First-principles data

According to r²SCAN, a neutral vanadium vacancy defect in Zr2V3W (R-3m) (24-atom supercell) has a D(E) averaged from about 0.4 eV below to about 0.4 eV above EF of 1.306 states/eV per atom.
At the MS-PBEl level, a neutral carbon-on-aluminum antisite defect in Hf2TaAlC3 (R3m) (pure-element reservoirs, 28-atom supercell) (remark: doubtful: it includes the strain energy of another functional's geometry) shows a formation enthalpy of 3.55 eV.
According to r²SCAN, FePd4 (I4/m) has a calculated density of 11.01 g cm⁻³, an average nearest-neighbour interatomic distance of 2.720 Å, an a of 6.121 Å, a c of 3.876 Å and a mean bond length at the Pd site for 12-fold coordination of 2.740 Å.
According to r²SCAN, SrAl2Ge2O8 (P-3) has a conduction-band effective mass of 0.44 m_0.
At the r2SCAN+D3(BJ) level, a lanthanum dopant on a hafnium site in HfS3 (P21/m) (sublattice concentration 1/8) shows a ΔE_sub of 0.36 eV.
At the MACE-MPA-0 (machine-learned potential) level, CrFePd3Pt3 (Amm2) shows a transverse sound velocity vt of the polycrystalline aggregate of 2.501 km s⁻¹ and a Debye temperature derived from elastic moduli of 337.9 K.
At the r2SCAN+SOC level, a niobium dopant on a zirconium site in ZrIr2 (I41/amd) (sublattice concentration 1/8) (remark: doubtful: it includes the strain energy of another functional's geometry) shows a ΔE_sub of 0.51 eV.
According to PET-MAD-S 1.6 (machine-learned potential), the (10-10) face of Y3Pd2Zn (P-3m1) (8.5-Å-thick slab) has a surface energy of 1.22 J/m2.
At the PBEsol level, MnCo4Ni8 (C2/m) shows a cell volume per atom of 10.5 A^3/atom.
At the HSE06 level, Ca3Zn (Pnma) shows a D(E) averaged from about 0.4 eV below to about 0.4 eV above EF of 0.804 states/eV per atom.
According to r²SCAN, the (11-20) surface of CoCuAl3 (R3m) (8.2 Å film) has a calculated bandgap energy of 0.00 eV.
According to r²SCAN, a fluorine dopant on an oxygen site (site 3 of 8) in NbTi3O8 (Cm) (sublattice concentration 1/24) has a ΔE_sub of 0.60 eV.
At the rMS-RPBEl level, a phosphorus dopant on a selenium site in BaAg2SnS2Se2 (C2) (sublattice concentration 1/8) (remark: doubtful: it includes the strain energy of another functional's geometry) shows a ΔE_sub of 1.47 eV.
At the r2SCAN+D3(BJ) level, a neutral indium vacancy defect in Ba2LuInSe5 (P21) (36-atom supercell) shows a total spin moment per cell of 1 Bohr magnetons and a highest spin moment of any atom of 0.374 Bohr magnetons.
At the PBEsol level, the (11-20) face of Hf2PtNiSi2 (R3m) (8.3-Å-thick slab) shows a CBM depth below vacuum of 3.96 eV.
At the HSE06 level, the (110) face of Fe2CoPtB2 (Fmm2) (5.5-Å-thick slab) shows a calculated bandgap energy of 0.00 eV.
At the r²SCAN level, Cr substituting for Au in AuIn2 (Fm-3m) (1 in 8) shows a D(E) averaged from about 0.4 eV below to about 0.4 eV above EF of 0.340 states/eV per atom, a spin polarisation in the vicinity of the Fermi level of -6.41 %, a total spin moment per cell of 4.42 Bohr magnetons and a highest spin moment of any atom of 3.893 Bohr magnetons.
According to EV93, an iridium dopant on a titanium site in half-Heusler TiPtGe (F-43m) (sublattice concentration 1/8) has a total spin moment per cell of 1 Bohr magnetons and a highest spin moment of any atom of 0.406 Bohr magnetons.
At the DD-RSH-CAM level, ordered Sr0.5Ca1.5AuO2Cl (Pm) shows a calculated bandgap energy of 5.18 eV.
At the WC level, the (10-10) face of HfMoAs (P-62m) (18.3-Å-thick slab) (remark: doubtful: it includes the strain energy of another functional's geometry) shows a surface energy of 2.28 J/m2.
At the HSE06 level, the (100) surface of Ag2GeSSe2 (Cmc21) (12.1 Å film) shows an ionisation energy of 5.98 eV.
At the HSE06 level, P substituting for Te in CuInSTe (Cc) (1 in 8) shows a ΔE_sub of 1.36 eV.
According to PBEsol, a germanium dopant on a tin site in Rh2In2Sn (P4/mbm) (sublattice concentration 1/6) has a ΔE_sub of 0.24 eV.
According to PBEsol, a strontium dopant on an indium site in InTe-II (sublattice concentration 1/16) has a D(E) averaged from about 0.4 eV below to about 0.4 eV above EF of 0.441 states/eV per atom.
According to MACE-MPA-0 (machine-learned potential), neutral oxygen at an interstitial site in ordered CdS0.5Se0.5 (R3m) (pure-element reservoirs, 48-atom supercell) has a formation enthalpy of -0.27 eV.
According to HSE06, the (10-11) face of Sn2Se3 (R-3c) (8.7-Å-thick slab) has a calculated bandgap energy of 0.00 eV.
According to PBEsol, a neutral magnesium vacancy defect (site 1 of 3) in CaMg6VO8 (P4/mmm) (32-atom supercell) has a total spin moment per cell of 4 Bohr magnetons and a highest spin moment of any atom of 1.594 Bohr magnetons.
According to r²SCAN, a neutral tantalum vacancy defect in TaWCN (P-6m2) (32-atom supercell) has a D(E) averaged from about 0.4 eV below to about 0.4 eV above EF of 0.208 states/eV per atom.
At the PBEsol level, the (10-10) surface of ReB2-type RuB2 (P63/mmc) (7.5 Å film) (remark: doubtful) shows a D(E) averaged from about 0.2 eV below to about 0.2 eV above EF of 0.304 states/eV per atom.
According to r2SCAN+rVV10, a sheet of SnCl2 (C2/m) (2 layers) has a reciprocal of the direction-averaged inverse hole effective mass of 1.716 m_0.
At the MACE-MPA-0 (machine-learned potential) level, CaY3Bi4 (P2/c) (remark: without LO-TO splitting) shows a top zone-centre optical mode of 163 cm^-1.
According to r²SCAN, an aluminum dopant on a germanium site in ordered V2Ge0.5Si0.5N (P-6m2) (sublattice concentration 1/4) has an a of 2.931 Å, a c of 12.15 Å, an average nearest-neighbor distance at the 12-coordinate dopant site of 2.801 Å and a relative change in volume per atom of -0.039 %.